With PBEsol, we obtain for TaScO4 in Pnc2, No. 30 (uniaxial [001] strain of -0.8%) a largest O–ligand distance in the first coordination shell of 2.142 Å and a ⟨ε_⊥⟩ of 0.234 %.